Calculated properties

Within HSE06 ΔSCF, an O atom (bonded to 3 Zr at 2.04 to 2.09 Å; 2.3 Å from the defect's centre; 4.2 Å into the amorphous ZrO2 from the interface) at interstitial H (charge -1; 2.0 Å into the amorphous ZrO2 from the interface) in a stack of amorphous ZrO<sub>2</sub> film on amorphous Al<sub>2</sub>O<sub>3</sub> (remark: atoms' shifts narrowly missed their lab check; one small model of the interface) is found to have an oxygen 1s binding energy minus its average over the interior of the amorphous ZrO<sub>2</sub> lacking the defect of -0.54 eV.